We ran r²SCAN+rVV10 on IrO₂(110) (P4₂/mnm) on Ba₅Sb₄(100) (Cmce) and found that its shortest distance across is 2.34 Å and its interface dipole is 1.60 eV.